DFT results

G0W0@HSE06 with spin-orbit coupling run on tetragonal intermetallic NaZnBi [P4/nmm] finished: signed inversion gap at the G0W0 level (negative when bands are inverted) = 0.13 eV, G₀W₀ margin of the topological class = 0.13 eV, persistent inversion energy in the single-shot GW approximation = 0.13 eV
G0W0@HSE06 with spin-orbit coupling run on Bi3SbTe6 [R-3m] finished: signed inversion gap at the G0W0 level (negative when bands are inverted) = -0.14 eV, G₀W₀ margin of the topological class = 0.14 eV, persistent inversion energy in the single-shot GW approximation = -0.14 eV
G0W0@HSE06 with spin-orbit coupling run on rhombohedral As2PoTe2 [R-3m] finished: signed inversion gap at the G0W0 level (negative when bands are inverted) = 0.09 eV, G₀W₀ margin of the topological class = 0.09 eV, persistent inversion energy in the single-shot GW approximation = 0.09 eV
G0W0@HSE06 with spin-orbit coupling run on tetragonal LiCa2BiO (lithium calcium bismuth oxide) [P4/mmm] finished: signed inversion gap at the G0W0 level (negative when bands are inverted) = 1.16 eV, G₀W₀ margin of the topological class = 1.16 eV, persistent inversion energy in the single-shot GW approximation = 1.16 eV
G0W0@HSE06 with spin-orbit coupling run on rhombohedral thallium bismuth selenide [R-3m] finished: signed inversion gap at the G0W0 level (negative when bands are inverted) = 0.08 eV, G₀W₀ margin of the topological class = 0.08 eV
G0W0@HSE06 with spin-orbit coupling run on CdPo [F-43m] finished: signed inversion gap at the G0W0 level (negative when bands are inverted) = -0.63 eV, G₀W₀ margin of the topological class = 0.63 eV
G0W0@HSE06 with spin-orbit coupling run on GaGe2Te [P-3m1] finished: signed inversion gap at the G0W0 level (negative when bands are inverted) = 1.28 eV, G₀W₀ margin of the topological class = 1.28 eV
G0W0@HSE06 with spin-orbit coupling run on rhombohedral InSbTeZn [R3m] finished: signed inversion gap at the G0W0 level (negative when bands are inverted) = 1.02 eV, persistent inversion energy in the single-shot GW approximation = 1.02 eV
G0W0@HSE06 with spin-orbit coupling run on tetradymite-type Bi2SeTe2 finished: signed inversion gap at the G0W0 level (negative when bands are inverted) = -0.33 eV, G₀W₀ margin of the topological class = 0.33 eV, persistent inversion energy in the single-shot GW approximation = -0.33 eV
G0W0@HSE06 with spin-orbit coupling run on chalcopyrite zinc tin arsenide finished: signed inversion gap at the G0W0 level (negative when bands are inverted) = 0.78 eV, G₀W₀ margin of the topological class = 0.78 eV, persistent inversion energy in the single-shot GW approximation = 0.78 eV
G0W0@HSE06 with spin-orbit coupling run on monoclinic GeHgSe [P21/m] finished: signed inversion gap at the G0W0 level (negative when bands are inverted) = 0.25 eV, G₀W₀ margin of the topological class = 0.25 eV, persistent inversion energy in the single-shot GW approximation = 0.25 eV
G0W0@HSE06 with spin-orbit coupling run on orthorhombic tungsten diselenide [Pnma], start: HSE06 finished: signed inversion gap at the G0W0 level (negative when bands are inverted) = -1.54 eV
G0W0@HSE06 with spin-orbit coupling run on TlAs [F-43m] finished: signed inversion gap at the G0W0 level (negative when bands are inverted) = -1.74 eV, G₀W₀ margin of the topological class = 0.56 eV, persistent inversion energy in the single-shot GW approximation = -0.56 eV
G0W0@HSE06 with spin-orbit coupling run on tellurobismuthite (bismuth telluride) finished: signed inversion gap at the G0W0 level (negative when bands are inverted) = -0.22 eV, G₀W₀ margin of the topological class = 0.22 eV, persistent inversion energy in the single-shot GW approximation = -0.22 eV
G0W0@HSE06 with spin-orbit coupling run on orthorhombic arsenic [Cmce] finished: signed inversion gap at the G0W0 level (negative when bands are inverted) = 0.47 eV, G₀W₀ margin of the topological class = 0.47 eV, persistent inversion energy in the single-shot GW approximation = 0.47 eV
G0W0@HSE06 with spin-orbit coupling run on monoclinic bismuth selenide [C2/m] finished: signed inversion gap at the G0W0 level (negative when bands are inverted) = 0.90 eV, G₀W₀ margin of the topological class = 0.90 eV
G0W0@HSE06 with spin-orbit coupling run on trigonal BiCdNaSnSr2 [P3m1] finished: signed inversion gap at the G0W0 level (negative when bands are inverted) = 0.41 eV, persistent inversion energy in the single-shot GW approximation = 0.41 eV
G0W0@HSE06 with spin-orbit coupling run on rhombohedral Sb4Te3 [R-3m] finished: signed inversion gap at the G0W0 level (negative when bands are inverted) = -1.02 eV, G₀W₀ margin of the topological class = 0.80 eV, persistent inversion energy in the single-shot GW approximation = 0.00 eV
G0W0@HSE06 with spin-orbit coupling run on orthorhombic Ba2Ge (barium germanide) [Pnma] finished: signed inversion gap at the G0W0 level (negative when bands are inverted) = 0.47 eV, G₀W₀ margin of the topological class = 0.47 eV, persistent inversion energy in the single-shot GW approximation = 0.47 eV
G0W0@HSE06 with spin-orbit coupling run on full-Heusler BiLi2Tl finished: signed inversion gap at the G0W0 level (negative when bands are inverted) = -0.40 eV, G₀W₀ margin of the topological class = 0.40 eV, persistent inversion energy in the single-shot GW approximation = 0.00 eV
G0W0@HSE06 with spin-orbit coupling run on rhombohedral Ge2SeTe [R-3m] finished: signed inversion gap at the G0W0 level (negative when bands are inverted) = 0.37 eV, G₀W₀ margin of the topological class = 0.37 eV, persistent inversion energy in the single-shot GW approximation = 0.37 eV
G0W0@HSE06 with spin-orbit coupling run on monoclinic intermetallic BaPbSn [P2/m], start: HSE06 finished: signed inversion gap at the G0W0 level (negative when bands are inverted) = -2.03 eV
G0W0@HSE06 with spin-orbit coupling run on tetragonal W3Si4 (tungsten silicide) [I4/mmm] finished: signed inversion gap at the G0W0 level (negative when bands are inverted) = -0.90 eV, G₀W₀ margin of the topological class = 0.05 eV, persistent inversion energy in the single-shot GW approximation = -0.05 eV
G0W0@HSE06 with spin-orbit coupling run on rock-salt lanthanum antimonide [Fm-3m] finished: signed inversion gap at the G0W0 level (negative when bands are inverted) = 0.09 eV, G₀W₀ margin of the topological class = 0.09 eV, persistent inversion energy in the single-shot GW approximation = 0.09 eV
G0W0@HSE06 with spin-orbit coupling run on zincblende thallium antimonide finished: signed inversion gap at the G0W0 level (negative when bands are inverted) = -1.90 eV, G₀W₀ margin of the topological class = 1.06 eV, persistent inversion energy in the single-shot GW approximation = -1.06 eV
G0W0@HSE06 with spin-orbit coupling run on trigonal zinc tin antimonide [P3m1] finished: signed inversion gap at the G0W0 level (negative when bands are inverted) = -0.71 eV, G₀W₀ margin of the topological class = 0.40 eV
G0W0@HSE06 with spin-orbit coupling run on monoclinic Ge2Sb2Se3Te2 [C2/m] finished: signed inversion gap at the G0W0 level (negative when bands are inverted) = 1.09 eV, G₀W₀ margin of the topological class = 1.09 eV
G0W0@HSE06 with spin-orbit coupling run on rhombohedral thallium antimony telluride [R-3m] finished: signed inversion gap at the G0W0 level (negative when bands are inverted) = 0.12 eV, G₀W₀ margin of the topological class = 0.12 eV, persistent inversion energy in the single-shot GW approximation = 0.12 eV
G0W0@HSE06 with spin-orbit coupling run on monoclinic BiCd2GeNaSr [P21/m] finished: signed inversion gap at the G0W0 level (negative when bands are inverted) = -0.27 eV, G₀W₀ margin of the topological class = 0.27 eV, persistent inversion energy in the single-shot GW approximation = -0.27 eV
G0W0@HSE06 with spin-orbit coupling run on tetragonal intermetallic NaCdBi [P4/nmm] finished: signed inversion gap at the G0W0 level (negative when bands are inverted) = -0.76 eV, G₀W₀ margin of the topological class = 0.49 eV, persistent inversion energy in the single-shot GW approximation = 0.00 eV
G0W0@HSE06 with spin-orbit coupling run on cubic SnGe7 (tin germanide) [P-43m] finished: signed inversion gap at the G0W0 level (negative when bands are inverted) = 0.11 eV, G₀W₀ margin of the topological class = 0.11 eV, persistent inversion energy in the single-shot GW approximation = 0.11 eV
G0W0@HSE06 with spin-orbit coupling run on trigonal As2Sb4Te3 [P-3m1], start: HSE06 finished: signed inversion gap at the G0W0 level (negative when bands are inverted) = -0.88 eV